DFT results

crystal, symmetry, system, method, remark, calculated E_gap [eV], expt.
ordered WS1.75Se0.25, Pm, "uniaxial strain ∥ [010]: +1%, transverse dimensions constant", PBE0@PBE, -, 1.98, -
rhombohedral LaFeO3, R-3c, ferromagnetic, GGA-PBE, -, 0.00, -
cubic CsPbBr3, Pm-3m, -1.6% uniaxial strain along [111], GGA-PBE, -, 1.74, -
GeHf2O6, C222, ε_biax = +0.5% in the (100) plane, HSE06@PBE, -, 6.01, -
BiSbSe3, -, sheet, PBE0@PBE, -, 1.72, -
LaAs, F-43m, -, GGA-PBEsol, -, 1.33, -
ordered W0.5Mo0.5Te2, -, sheet, HSE, -, 1.62, -
SiGe, R-3m, +3% uniaxial strain along [11-20], WC, doubtful: the gap is so narrow that the bands may be crossed or inverted, 0.05, "Si0.5Ge0.5 (alloy, amorphous): optical gap = 1.45 eV (film, hydrogenated a-Si,Ge:H, about 50 at.% Ge, glow discharge, Tauc plot)"
TiSO5, Pnma, +1.6% biaxial strain in the (100) plane, HSEsol, -, 3.58, -
MgCd2HgS4, Cm, using the MgCd2HgSe4 cell parameters, HSE06@PBE, -, 1.70, -
Sr3ZrHf2O9, P4/mmm, ε_biax = -1.5% in the (001) plane, PBE0@PBE, -, 6.12, -
In2GaP3, P3m1, -, GGA-PBEsol, -, 0.36, -